crystal  system  functional  remark  result
gas-phase H2O activation by Pt(CH3)2(CO) through oxidative addition to yield PtH(CH3)2(OH)(CO)  -  ωB97M-V//ωB97X-D3(BJ)  this method missed its lab check on activation energies  298 K activation enthalpy for the singlet channel measured from the separated-reactant asymptote 105.5 kJ mol⁻¹
reaction VCl4(g) + SiH4(g) → V(SiH3)Cl3(g) + HCl(g)  -  PBE0-D3(BJ)//ωB97X-D3(BJ)  not checked against measurements  activation enthalpy at 298 K relative to the separated reactants on the doublet surface 137.3 kJ mol⁻¹
protonolysis reaction TiBr3Cl(g) + HCl(g) → TiBr2Cl2(g) + HBr(g)  -  r2SCAN-D4//ωB97X-D3(BJ)  the same calculation in ωB97M-V missed its lab check on activation energies  298 K activation enthalpy for the singlet channel measured from the separated-reactant asymptote 39.5 kJ mol⁻¹
gas-phase protolysis Ru(CH2CHCH2)2(cod) + N2H4 → Ru(CH2CHCH2)(NH2NH)(cod) + CH3CHCH2  cod: 1,5-cyclooctadiene  r2SCAN-D4//ωB97X-D3(BJ)  the same calculation in ωB97M-V missed its lab check on activation energies; a far lower saddle may exist  298 K activation enthalpy for the singlet channel measured from the separated-reactant asymptote 61.2 kJ mol⁻¹
gas-phase protolysis Pt(MeCp)(CH3)3 + CH3C(O)OH → Pt(CH3C(O)O)(CH3)3 + MeCpH  MeCpH: 1-methylcyclopentadiene  ωB97M-V//ωB97X-D3(BJ)  this method missed its lab check on activation energies; part of the path wasn't followed, so the barrier may be higher  298 K activation enthalpy for the singlet channel measured from the separated-reactant asymptote 73.6 kJ mol⁻¹
gas-phase abstraction Ir(acac)3 + OH → Ir(CH3C(O)CHC(CH2)O)(acac)2 + H2O  acac: acetylacetonate  PW6B95-D3(BJ)//ωB97X-D3(BJ)  the same calculation in ωB97M-V missed its lab check on activation energies  activation enthalpy at 298 K relative to the separated reactants on the doublet surface -17.7 kJ mol⁻¹
the gas-phase ligand exchange Sc(N(CH3)2)3 + Si2H6 → ScH(N(CH3)2)2 + CH3N(CH3)SiH2SiH3  -  r2SCAN-D4//ωB97X-D3(BJ)  not checked against measurements; the saddle lies below the separated products  298 K activation enthalpy for the singlet channel measured from the separated-reactant asymptote -24.3 kJ mol⁻¹
gas-phase ligand exchange via proton transfer MoI4 + (CH3)2NNH2 → Mo(CH3N(CH3)NH)I3 + HI  -  PW6B95-D3(BJ)//ωB97X-D3(BJ)  the same calculation in ωB97M-V missed its lab check on activation energies  transition-state enthalpy relative to the separated reactants at 298 K for the triplet pathway 5.6 kJ mol⁻¹
the gas-phase reaction Mo(cyclo[CH2CHCHCHCHCHCH])(CO)2 + Si(OH)(OSiH3)3 → MoH(OSi(OSiH3)3)(cyclo[CH2CHCHCHCHCHCH])(CO)2  second reactant: a molecular model of a lone silanol; surface modeled: silica  PW6B95-D3(BJ)//ωB97X-D3(BJ)  not checked against measurements  298 K activation enthalpy for the singlet channel measured from the separated-reactant asymptote -9.9 kJ mol⁻¹
protonolysis reaction WH(O)Cl3(g) + H2(g) → WH2(O)Cl2(g) + HCl(g)  -  PBE0-D3(BJ)//ωB97X-D3(BJ) (ωB97X-V for some structures)  the same calculation in ωB97M-V missed its lab check on activation energies  298 K activation enthalpy for the singlet channel measured from the separated-reactant asymptote 103.2 kJ mol⁻¹